Simulation summary

Formula & Case & Theory & Remark & Quadrupole coupling C_Q of ¹⁷O [MHz] \\
\hline
amorphous InGaZnO$_{4}$ cooled from the melt at 270 K/ps & O atom (bonded to 1 In, 1 Ga and 2 Zn at 1.98 to 2.15 Å), melt-quench model no. 6, without defects & HSE06 on r²SCAN geometries & such values missed their lab check; a learned potential made the glass & -2.75 \\